r2SCAN+rVV10 predicts that single Y atom on free-standing monolayer 1H-MoS2 with one S of the top layer substituted by O (saddle-point geometry for through-sheet diffusion) has a shortest Y-Mo distance of 2.50 Å and a deformation energy of the sheet of 8.45 eV.